Computed values

crystal; space group; case; functional; remark; result
tetragonal Zn3Se2Te; I-4m2; (100) face, 6.1 Å film; DFT-r2SCAN; -; ionization potential 5.57 eV
Ba2SrAg12; Fmmm; -; MACE-MPA-0 (machine-learned potential); -; energy of formation -0.15 eV per atom
Al2InSi3C3N3; P31m; -; DFT-r2SCAN; -; "density 4.145 g/cm³; mean distance to the nearest neighbour 1.863 Å; lattice constant a 5.449 Å; lattice constant c 5.159 Å; mean distance from Al to its 4 nearest neighbours 1.910 Å; mean distance from In to its 4 nearest neighbours 2.160 Å"
tetragonal Sr2Ti2Bi2OF2; I4/mmm; (100) face, 4.1 Å film; HISS+SOC; doubtful: this k-mesh is coarse for a metal; electron affinity 3.11 eV
tetragonal IrRhGe4; I4_1/amd; (110) face, 4.2 Å film; DFT-r2SCAN; -; work function 4.75 eV
tetragonal IrRh2Pt; P4/mmm; (110) face, 7.6 Å film; DFT-HSE06; -; density of states within about 0.2 eV of the Fermi level 1.035 states/eV per atom
tetragonal Rb2CrH5; P4/mmm; Ni(Cr) defect, 1 in 4; vdW-DF2; not the ground state; "net spin moment of the cell 10 μB; largest spin moment on one atom 3.034 μB"
monoclinic NbMoW4CN5; Pm; -; DFT-r2SCAN; -; "density 13.51 g/cm³; mean distance to the nearest neighbour 2.172 Å; lattice constant a 5.005 Å; lattice constant b 2.885 Å; lattice constant c 8.568 Å; β of the conventional cell 90.06 °"